Q: What does hybrid DFT (HSE06) give for ZnNb$_{4}$SiC$_{2}$ (P$\bar{6}$m2) (cell parameters taken from Nb$_{4}$ZnAlC$_{2}$)?
A: The computed electronic band gap is 0.0 eV.